DFT results

Task: estimate the r2SCAN result for non-crystalline IGZO (Zn:In:Ga = 65:25:10) (remark: a learned potential made the glass).
Answer: total dielectric constant (electronic + ionic) 13.2

Q: What does r2SCAN give for non-crystalline Se-Sb-Ge (26 at.% Sb and 20 at.% Ge, balance Se) (remark: a learned potential made the glass)?
A: The total dielectric constant (electronic + ionic) is 22.7.

Q: What does r2SCAN give for non-crystalline AlSiON (24.7 at.% Al, 17.1 at.% Si, 32 at.% O and 26.2 at.% N) (remark: a learned potential made the glass)?
A: The total dielectric constant (electronic + ionic) is 8.84.

Task: estimate the r2SCAN result for non-crystalline hafnium strontium lanthanum barium oxide (Sr/(Hf+Sr+La+Ba) = 0.22, La/(Hf+Sr+La+Ba) = 0.2, Ba/(Hf+Sr+La+Ba) = 0.1) (remark: a learned potential made the glass).
Answer: total dielectric constant (electronic + ionic) 17.2